DFT results

We ran DFT (PBEsol) on tetragonal (P42/nmc) Hf0.5Zr0.5O2 with Al on 12.5% of the cation sites and compensating vacancies on 3.12% of the O sites (clamped to the polar phase's (111) plane at 0% biaxial strain, in its own lowest orientation, one quasi-random Hf14Zr14Al4O62 cell) (remark: not checked against measurements; the tetragonal cell is distorted, and is tetragonal only on average) and found that its average high-frequency dielectric constant ε<sub>∞</sub> is 5.09.

We ran PBE0-D3(BJ)/SMD//B3LYP-D4 with 12 explicit outer waters on the aqueous half-reaction [RuO2F2(OH)]⁻ + H2O + 2 H⁺ + 2 e⁻ ⇌ [RuF2(OH)3(H2O)]⁻ (remark: the method's mean absolute error on like measurements is 0.19 V) and found that its standard electrode potential relative to the standard hydrogen electrode (SHE) is 1.20 V.

We ran r2SCAN+rVV10 on the reaction [C4H9O3P]H* + RuO4 → [C4H9O3P]ORuO2(OH)* at a full inhibitor layer of butylphosphonic acid (bound by BuPO3H2 → PC4H10O3* + ½ H2; 5.4 per nm²) on bare (111) face of copper (simulation cell cross-section 1.48 nm²) and found that its transition-state H–O distance (reacting atoms) is 1.15 angstrom, its transition-state C–O distance (reacting atoms) is 2.42 angstrom and its transition-state C–H distance (reacting atoms) is 1.43 angstrom.

We ran r2SCAN ΔSCF on r2SCAN+rVV10 geometries on a Hf atom (in C8H21HfN2O2; bonded to O and 2 N, and to 2 O of the surface) of the adsorbed product of the step O-Hf(NEtMe)3* + glycol → O-Hf(NEtMe)2(OCH2CH2OH)* + HNEtMe (earlier: Hf(NEtMe)4 binds at O-H and loses NEtMe as HNEtMe) on α-cristobalite SiO2(101) with 4.9 single silanols per nm² (coverage 0.61 per nm²) (remark: not checked against measurements; the product may have lower forms; less sure for a transition metal in a compound) and found that its hafnium 4f7/2 photoemission binding-energy shift ΔE<sub>b</sub>, referenced to Hf bound to 4 N in tetrakis(ethylmethylamino)hafnium gas is 1.26 eV, its initial-state part of the Hf 4f7/2 shift (relative to Hf bonded to 4 N in gaseous Hf(NEtMe)4) is 1.54 eV and its final-state (screening) part of the Hf 4f7/2 shift (relative to Hf bonded to 4 N in gaseous Hf(NEtMe)4) is -0.28 eV.

When the reaction Al(N(CH3)2)2* → Al(N(CH3)2)* + N(CH3)2* on Al-terminated Al3Ti(110) is calculated with rev-vdW-DF2, the breaking Al-N bond distance at the TS is 3.14 angstrom, the magnitude of the imaginary frequency at the transition state in the rigid-slab approximation is 156 1/cm, the net adsorbate charge at the transition state from Bader analysis is -1.27 e and the ΔZPE‡ (forward) is -0.06 eV.

When the gas-phase dissociative ionization e⁻ + GeMe(OH)3 → GeMe(OH)2 + OH⁺ + 2 e⁻ is calculated with ωB97M-V//ωB97X-D3(BJ) (remark: not checked against measurements), the thermodynamic threshold energy at 0 K is 17.50 eV.

When an adlayer of acac on Si-terminated NiSi2(111) (1.54 nm² cell, acac: acetylacetonate) is calculated with RPBE//rev-vdW-DF2 (remark: not checked against measurements; lies above a mixture of thinner and denser layers in rev-vdW-DF2), the integral formation energy per adsorbate at 3.3 nm⁻² coverage, vs. CH<sub>4</sub>(g), H<sub>2</sub>O(g) and H<sub>2</sub>(g) is 6.49 eV.

We ran HSE06 on r2SCAN+rVV10 geometries on B-doped layered hexagonal Al<sub>0.75</sub>Sc<sub>0.25</sub>N (12.5% of cation sites, layers held flat) (cell and ions relaxed to zero stress, single Al<sub>30</sub>Sc<sub>12</sub>B<sub>6</sub>N<sub>48</sub> SQS cell) (remark: this method missed its lab check) and found that its calculated band gap (counting any defect levels) is 2.87 eV.